- C6H8N10S2Zn [P-1]: HSE06 theoretical least direct gap 4.47 eV, theoretical band gap with spin-orbit coupling 4.46 eV
- copper manganese sulfide (Cu3MnS4) [I-42m]: r2SCAN quadrupole coupling size (S) 0.641 MHz, highest NQR line (S) 0.340 MHz
- La-Zn-In compound La3Zn2In2 [C2/m]: r2SCAN mean Bader basin volume (La) 27.2 Å³, mean Bader basin volume (Zn) 23.4 Å³, mean Bader basin volume (In) 35.5 Å³
- calcium lanthanum palladium germanide (CaLaPd4Ge2) [P-6m2]: r2SCAN colour CIELAB (L*) 68, colour CIELAB (a*) 7, colour CIELAB (b*) 4, colour CIELAB (C*) 8